C26H18N8O6 in P-1 by r2SCAN+rVV10 -> heat of formation -0.11 eV/atom
KAgCd2Br6 in C2/c by r2SCAN+rVV10 -> heat of formation -1.03 eV/atom
Ag4Zn7Ga in P-3m1 by DFT (r2SCAN) -> heat of formation 0.01 eV/atom
LaCoRhSn2 in P4/nmm by DFT (r2SCAN) -> heat of formation -0.55 eV/atom
ScCu2P2 in P-3m1 by DFT (r2SCAN) -> heat of formation -0.77 eV/atom
Rb6AuBr5 in C2/m by r2SCAN+rVV10 -> heat of formation -1.67 eV/atom
C6H13CdNO9 in P21 by r2SCAN+rVV10 -> heat of formation -0.84 eV/atom
C12H28Cd3N30O2 in C2 by r2SCAN+rVV10 -> heat of formation -0.21 eV/atom